First-principles data

[PBEsol+DMFT] Ni5Lu in P6/mmm, No. 191, +3% [0001] uniaxial strain, lateral dimensions fixed: calculated band gap = 0.00 eV
[DFT (PBEsol)] Al3GaSbAs3 in P3m1, No. 156, biaxial ε_∥ = +2.4%, (0001) plane: calculated band gap = 0.00 eV
[DFT (LDA)] Cd3GeTe4 in Pm-3m, No. 221: calculated band gap = 0.00 eV
[vdW-DF2] VMo3Te8 in Pmm2, No. 25: calculated band gap = 0.00 eV